1. trigonal MgZnO2 (space group P3m1, trigonal), +1.6% (0001) biaxial strain: DFT-PBE lattice parameter a 3.348 Å, cell length c 15.38 Å, mass density 4.061 g/cc, mean nearest-neighbour distance 2.008 Å, minimum first-shell distance around Zn 2.012 Å, largest Zn–ligand distance in the first coordination shell 2.031 Å
2. orthorhombic K3LiGe4 (space group Pnma, orthorhombic): optB86b-vdW computed smallest direct gap 1.172 eV
3. rhombohedral RuCu2Al (space group R-3m, rhombohedral), same cell size and shape as AgCu2Al: PW91 computed energy band gap 0.00 eV
4. orthorhombic AuCuCd2Pb2 (space group F222, orthorhombic), +3% [001] uniaxial strain: PET-OMAD-S (machine-learned potential) mean atomic volume 22.2 Å³ per atom
5. rhombohedral CuZrO3 (copper zirconate) (space group R3, rhombohedral): DFT-PBEsol (remark: not the ground state) formation energy -2.14 eV atom⁻¹
6. NaBiTi2O6 (space group C2/m), +1% biaxial strain in the (100) plane: DFT-r2SCAN mean atomic volume 15.5 Å³ per atom
7. monoclinic LaYCo4Au4As4 (space group Pm, monoclinic): DFT-PBEsol net magnetization 0.08 μ_B/atom
8. trigonal LiSrLaHf3O9 (space group P3m1, trigonal): DFT-HSE06 computed energy band gap 5.25 eV